{"compound": "ordered TiSi0.5Ge1.5", "space_group": "No. 21", "method": "r²SCAN+rVV10", "DOS near E_F (about ±0.4 eV) [states/eV per atom]": 0.363}
{"compound": "SnPdPtRh", "space_group": "No. 47", "method": "HSE03", "DOS near E_F (about ±0.4 eV) [states/eV per atom]": 0.644}
{"compound": "Nb2BGe", "space_group": "No. 194", "system": "Si dopant on a Ge site, 1 in 8", "method": "optPBE-vdW", "DOS near E_F (about ±0.4 eV) [states/eV per atom]": 0.473}
{"compound": "ZrPdSi", "space_group": "P31m", "system": "Ga substituting for Si (next to 6 Pd and 3 Zr), 1 in 9", "method": "hybrid DFT (HSE06)", "DOS near E_F (about ±0.4 eV) [states/eV per atom]": 0.364}
{"compound": "A15 Mo3Ge", "system": "Mg dopant on a Ge site, 1 in 8", "method": "DFT (PBEsol)", "DOS near E_F (about ±0.4 eV) [states/eV per atom]": 0.499}
{"compound": "La2Ni3Ga2", "space_group": "P21/m", "method": "optPBE-vdW", "DOS near E_F (about ±0.4 eV) [states/eV per atom]": 0.682}
{"compound": "MnMo5Nb6", "space_group": "No. 71", "method": "DFT (PBEsol)", "DOS near E_F (about ±0.4 eV) [states/eV per atom]": 0.668, "modulus of rigidity (Hill average) [GPa]": 89.75, "Hill-averaged Young's modulus [GPa]": 238.4, "Poisson's ratio from the Hill-averaged bulk and shear moduli": 0.328, "polycrystalline longitudinal sound velocity [km/s]": 6.082, "S-wave velocity of the polycrystalline material [km/s]": 3.076}
{"compound": "La2RhAgBi4", "space_group": "P-4m2", "system": "neutral Bi vacancy (site 1 of 3), 32-atom cell", "method": "vdW-DF-cx", "DOS near E_F (about ±0.4 eV) [states/eV per atom]": 0.645}